formula & case & functional & remark & Hf 4f7/2 binding energy shift relative to the substrate peak [eV] \\
\hline
aminated monoclinic HfO$_{2}$(001) (bridging NH$_{2}$: 3.8 nm⁻², bridging OH: 3.8 nm⁻²) & surface Hf atom (bonded to 5 O and N, and to C of the adsorbate; 1.3 Å below the adsorbate-free surface's top heavy atom) beside intact adsorbed CO, at a coverage of 0.95/nm² & PBEsol ΔSCF on r²SCAN+rVV10 geometries & its lab check passed, but had no case like this; the surface is metastable, as it has a lower form; less sure for a transition metal in a compound & -0.16 \\